First-principles data

formula, symmetry, theory, remark, result, experimental value
monoclinic titanium tin fluoride (TiSn6F16), "C2/c, monoclinic", r2SCAN+rVV10, without LO-TO splitting, maximum zone-center phonon frequency (no LO-TO splitting) 604 cm-1, -
AlBr2F, Cmc21, r2SCAN meta-GGA, -, calculated E_g 4.9 eV, -
tetragonal Ca2IClF2, "P4mm, tetragonal", vdW-DF3-opt2, -, calculated E_g 3.9 eV, -
tetragonal potassium indium bromide (KInBr2), "P4/mmm, tetragonal", r2SCAN+rVV10, -, calculated density 3.72 g/cm3; E_compound − E_competing phases 33 meV per atom; E_coh 2.96 eV per atom, -
monoclinic Ca3Li4Si2N6, "C2/m, monoclinic", r2SCAN meta-GGA, -, "conduction-band density of states effective mass 1.10 mₑ; electron effective mass in the lightest direction 0.34 mₑ; maximum directional electron effective mass 3.08 mₑ; interband spacing to the next-higher band at the electron band edge 1.60 eV; m*_DOS,h 2.03 mₑ; hole effective mass in the lightest direction 0.55 mₑ", -
rhombohedral barium tin sulfide (BaSnS2), "R-3m, rhombohedral", r2SCAN+rVV10, -, calculated density 4.65 g/cm3; E_compound − E_competing phases 152 meV per atom; E_coh 4.34 eV per atom, "BaSnS2 (monoclinic, P21/c): density = 4.6298 g/cm³ (X-ray density)"
trigonal titanium tantalum carbide (TiTa2C2), "P-3m1, trigonal", r2SCAN meta-GGA, -, atomic volume 12 Å³/atom, -
tetragonal La-In-Sn compound LaIn2Sn, "P4/mmm, tetragonal", "r2SCAN, harmonic", -, "r2SCAN frequency of the lowest optical mode at Γ (negative values denote imaginary frequencies) 37 cm-1; highest zone-centre mode frequency from r²SCAN, neglecting LO–TO splitting 147 cm-1; lowest r2SCAN vibrational frequency among modes that double the unit cell (negative for an imaginary mode) 33 cm-1; wavenumber of the largest imaginary mode at the r²SCAN level (written as negative, 0 if absent) 0 cm-1; phonon cutoff frequency from r2SCAN 153 cm-1; mean phonon wavenumber at the r²SCAN level 89 cm-1", -